First-principles data

1. an extra Ga atom in amorphous SiO2 of low density, Fermi level at mid-gap: r²SCAN+rVV10 on r²SCAN geometries (remark: not checked against measurements; the glass is a bond-switching model) q of the most stable charge state 1 e
2. Al atom dissolved interstitially in amorphous Ge₂As₃Se₅, EF at midgap: HSE06 on r²SCAN geometries (remark: not checked against measurements; a learned potential made the glass; the guest binds to a flaw of the glass in some cells) q of the most stable charge state 1 e
3. AlN in No. 186, Li_i at the threading screw dislocation (b = c), b = [0001], line direction [0001], lowest-energy core found, one defect every 10.0 Å along the line: HSE06 on r²SCAN geometries (remark: not checked against measurements) stable q (core site, EF − EV = Eg/2) 1 e, most stable charge state in the bulk with the Fermi level at mid-gap 1 e, core-site defect level (+1/-1) above bulk Ev 3.23 eV
4. SiC in P63mc, P on C's site at the Si core of the basal 90° Shockley partial, 4H polytype, Burgers vector 1/3⟨1-100⟩, line along ⟨11-20⟩, glide plane (0001), core structure: glide set, with the single-period reconstruction, one defect per 12.3 Å of line: HSE06 on r²SCAN geometries (remark: not checked against measurements) stable q (core site, EF − EV = Eg/2) 1 e, most stable charge state in the bulk with the Fermi level at mid-gap 1 e
5. Ti atom dissolved interstitially in amorphous La₂O₃, EF at midgap: DD-PBE0 on r²SCAN geometries (remark: not checked against measurements; a learned potential made the glass; this method may prefer other sites) q of the most stable charge state 4 e
6. an extra Ni atom in amorphous GeS2, Fermi level at mid-gap: r²SCAN+rVV10 on r²SCAN geometries (remark: not checked against measurements; a learned potential made the glass; the guest binds to a flaw of the glass in some cells) q of the most stable charge state 0.00 e
7. an extra Ge atom in amorphous La2O3, Fermi level at mid-gap: HSE06 on r²SCAN geometries (remark: not checked against measurements; a learned potential made the glass; this method may prefer other sites) q of the most stable charge state 2 e
8. Mo atom dissolved interstitially in amorphous Ta₃N₅, EF at midgap: HSE06 on r²SCAN geometries (remark: not checked against measurements; a learned potential made the glass) q of the most stable charge state 6 e
9. Si in Fd-3m, interstitial Ti at the perfect 60° dislocation, Burgers vector 1/2⟨110⟩, line along ⟨110⟩, glide plane (111), core structure: glide set, with a 5/7 ring and its core atoms paired along the line, one defect per 15.4 Å of line: HSE06 on r²SCAN geometries (remark: not checked against measurements) stable q (core site, EF − EV = Eg/2) 1 e, most stable charge state in the bulk with the Fermi level at mid-gap 1 e, Fermi level above the bulk VBM at which the defect in the bulk changes between charge states +2 and +1 0.14 eV, Fermi level above the bulk VBM at which the defect in the bulk changes between charge states +1 and 0 1.07 eV
10. Rh atom dissolved interstitially in amorphous LaAlO₃, EF at midgap: r²SCAN+rVV10 on r²SCAN geometries (remark: not checked against measurements; a learned potential made the glass) q of the most stable charge state 1 e
11. an extra Rh atom in amorphous Nb2O5, Fermi level at mid-gap: r²SCAN+rVV10 on r²SCAN geometries (remark: not checked against measurements; a learned potential made the glass) q of the most stable charge state 3 e
12. Li atom dissolved interstitially in amorphous TeO₂, EF at midgap: DD-PBE0 on r²SCAN geometries (remark: not checked against measurements; a learned potential made the glass) q of the most stable charge state 1 e
13. GaAs in No. 216, F interstitial at the Ga-core 90° Shockley partial dislocation, Burgers vector 1/6⟨112⟩, line along ⟨110⟩, glide plane (111), core structure: glide set, with the double-period reconstruction, one defect per 16.0 Å of line: HSE06 on r²SCAN geometries (remark: not checked against measurements) stable q (core site, EF − EV = Eg/2) 1 e, most stable charge state in the bulk with the Fermi level at mid-gap -1 e, Fermi level above the bulk VBM at which the defect in the bulk changes between charge states +1 and -1 0.23 eV
14. an extra Ge atom in amorphous Si4O5N2, Fermi level at mid-gap: r²SCAN+rVV10 on r²SCAN geometries (remark: not checked against measurements; a learned potential made the glass; no lower charge was tried) q of the most stable charge state 0.00 e
15. Ge in No. 227, interstitial oxygen atom at a pure-edge Lomer dislocation, Burgers vector 1/2⟨110⟩, line along ⟨110⟩, glide plane (001), core structure: 5/7 ring, one defect per 16.1 Å of line: HSE06 on r²SCAN geometries (remark: not checked against measurements; an electronic state is unsure; the crystal between the cell's cores is strongly sheared) equilibrium charge state q at the dislocation core for EF = E_VBM + 12% of Eg 0.00 e, most stable charge state in the bulk with the Fermi level 12% of the way up the gap 0.00 e
16. Ni atom dissolved interstitially in amorphous Al₃O₃N, EF at midgap: DD-PBE0 on r²SCAN geometries (remark: not checked against measurements; a learned potential made the glass) q of the most stable charge state 1 e
17. InP in No. 216, nitrogen on the phosphorus sublattice at the In-core 90° Shockley partial dislocation, Burgers vector 1/6⟨112⟩, line along ⟨110⟩, glide plane (111), core structure: glide set, with the double-period reconstruction, one defect per 16.7 Å of line: HSE06 on r²SCAN geometries (remark: not checked against measurements) equilibrium charge state q at the dislocation core for EF = E_VBM + 64% of Eg 0.00 e, most stable charge state in the bulk with the Fermi level 64% of the way up the gap 0.00 e
18. C in No. 227, Ge_C at the 90° Shockley partial, Burgers vector 1/6⟨112⟩, line along ⟨110⟩, glide plane (111), core structure: glide set, with the double-period reconstruction, one defect per 10.1 Å of line: HSE06 on r²SCAN geometries (remark: not checked against measurements) stable q (core site, EF − EV = Eg/2) 0.00 e, most stable charge state in the bulk with the Fermi level at mid-gap 0.00 e, core-site defect level (0/-1) above bulk Ev 4.32 eV, core-site defect level (-1/-2) above bulk Ev 4.61 eV
19. GaN in No. 186, substitutional Be on the Ga site at a pure-edge threading dislocation (b = a), Burgers vector 1/3⟨11-20⟩, line along [0001], glide plane (1-100), core structure: 8 ring, one defect per 10.4 Å of line: HSE06 on r²SCAN geometries (remark: not checked against measurements) stable q (core site, EF − EV = Eg/2) -1 e, most stable charge state in the bulk with the Fermi level at mid-gap -1 e, core-site defect level (0/-1) above bulk Ev 1.17 eV, Fermi level above the bulk VBM at which the defect in the bulk changes between charge states 0 and -1 0.39 eV
20. Pd atom dissolved interstitially in amorphous InGaZnO₄, EF at midgap: HSE06 on r²SCAN geometries (remark: not checked against measurements; a learned potential made the glass) q of the most stable charge state 2 e
21. W atom dissolved interstitially in amorphous In₂O₃, EF at midgap: DD-PBE0 on r²SCAN geometries (remark: not checked against measurements; a learned potential made the glass; the cell was lower at charge +4 and +5, which isn't counted) q of the most stable charge state 6 e
22. an extra Ga atom in amorphous TiO2, Fermi level at mid-gap: PBEsol on r²SCAN geometries (remark: not checked against measurements; a learned potential made the glass) q of the most stable charge state 3 e
23. interstitial Rh in Si-rich a-SiN:H (13 at.% H), EF at midgap: r²SCAN+rVV10 on r²SCAN geometries (remark: not checked against measurements; the glass is a bond-switching model; no lower charge was tried) q of the most stable charge state -1 e
24. Mg atom dissolved interstitially in amorphous ZrSiO₄, EF at midgap: r²SCAN+rVV10 on r²SCAN geometries (remark: not checked against measurements; a learned potential made the glass) q of the most stable charge state 2 e